A C atom (in C5H13OSi; bonded to 3 H and C; one of 2 alike) of the adsorbed product of the step O-SiMe2(NMe2)* + iPrOH → O-SiMe2(OiPr)* + HNMe2 (earlier: SiMe2(NMe2)2 binds at O-H and loses NMe2 as HNMe2) on α-cristobalite SiO₂(101) with 4.9 Q³ silanols/nm² (adsorption density 0.61 nm⁻²) was studied in r2SCAN ΔSCF on r2SCAN+rVV10 geometries (remark: not checked against measurements; the product may have lower forms), where its core-level C 1s binding-energy shift (relative to C bonded to 3 H and C in gaseous iPrOH) equals -0.03 eV, its initial-state part of the C 1s shift (relative to C bonded to 3 H and C in gaseous iPrOH) equals 0.82 eV and its final-state (screening) part of the C 1s shift (relative to C bonded to 3 H and C in gaseous iPrOH) equals -0.85 eV.